Simulation summary

* ScAl4P3Se3 (Pmm2, No. 25): MACE-MPA-0 (machine-learned potential) formation energy -0.76 eV per atom
* orthorhombic Ag3Sn, +1% isotropic strain within the (001) plane: r2SCAN lowest optical phonon at the zone centre (negative if imaginary) 62.43 cm⁻¹
* InGa3As3Sb (Pm): r2SCAN volume 25.7 Å³ per atom
* AlSnGe2C3N (Pm): r2SCAN volume 12.7 Å³ per atom